Computed values

Sc₄PSe₂S (space group P2/m), Te substituting for S, substitution level 1/4; optB88-vdW; density of electronic states g(E) within roughly 0.4 eV on either side of the Fermi level 0.494 states/eV per atom
NbMo₂Se₄Te₂, Cr substituting for Mo (next to 6 Se) in a sheet, substitution level 1/6; r2SCAN+rVV10 (remark: doubtful: the cells may differ in a second way, such as a distortion that only some of them made, so their differences needn't come from the stated change); density of electronic states g(E) within roughly 0.4 eV on either side of the Fermi level 0.473 states/eV per atom